compound & space group & theory & result \\
\hline
Sm-123 (Ba$_{2}$Cu$_{3}$O$_{7}$Sm) & - & r2SCAN meta-GGA & interband ε$_{2}$ at 3 eV 2.7; interband ε$_{2}$ at 5 eV 1.9 \\
CrNi$_{5}$Pd$_{2}$ & #139 & r2SCAN meta-GGA & interband ε$_{2}$ at 0.5 eV 120; interband ε$_{2}$ at 0.75 eV 80; interband ε$_{2}$ at 1 eV 56; interband ε$_{2}$ at 1.25 eV 52; interband ε$_{2}$ at 1.5 eV 40; interband ε$_{2}$ at 2 eV 25 \\
Y$_{4}$ZrN$_{5}$ & #87 & r2SCAN meta-GGA & interband ε$_{2}$ at 0.5 eV 12; interband ε$_{2}$ at 0.75 eV 2.6; interband ε$_{2}$ at 1 eV 1.2; interband ε$_{2}$ at 1.25 eV 0.75; interband ε$_{2}$ at 1.5 eV 0.44; interband ε$_{2}$ at 2 eV 0.16 \\
ordered Ga$_{0.5}$Al$_{0.5}$Bi & #122 & r2SCAN+rVV10 & interband ε$_{2}$ at 0.5 eV 4.0; interband ε$_{2}$ at 0.75 eV 4.5; interband ε$_{2}$ at 1 eV 5.8; interband ε$_{2}$ at 1.25 eV 12; interband ε$_{2}$ at 1.5 eV 24; interband ε$_{2}$ at 2 eV 15 \\